At the PW6B95-D3(BJ) on a saddle from the learned potential OrbMol-v2 level, the gas-phase ligand exchange RuHF4 + BH3 → RuH2F3 + BH2F (remark: not checked against measurements; DFT didn't confirm this saddle) shows a transition-state electronic energy relative to the separated reactants (doublet path, step 2 of 2) of -50.4 kJ/mol.

According to ωB97M-V on a saddle from the learned potential OrbMol-v2, the gas-phase formation of PtClF5 and SiCl3F from PtF6 and SiCl4 via ligand exchange (remark: not checked against measurements; DFT didn't confirm this saddle; strong spin-orbit coupling is left out) has a transition-state electronic energy relative to the separated reactants (triplet path, step 1 of 2) of -44.2 kJ/mol.

According to ωB97M-V on a saddle from the learned potential OrbMol-v2, the gas-phase ligand exchange Ir(acac)(cod) + SiH(CH3)3 → IrH(cod) + Si(CH3)3(OC(CH3)(CHC(CH3)(O))) (acac: acetylacetonate, cod: 1,5-cyclooctadiene) (remark: not checked against measurements; DFT didn't confirm this saddle) has a transition-state electronic energy relative to the separated reactants (singlet path, step 1 of 2) of -1.3 kJ/mol.

At the r2SCAN-D4 on a saddle from the learned potential OrbMol-v2 level, the abstraction reaction RhH(PF3)4 + OH → Rh(PF3)4 + H2O in the gas phase (remark: not checked against measurements; DFT didn't confirm this saddle) shows a transition-state electronic energy relative to the separated reactants (doublet path) of -0.4 kJ/mol.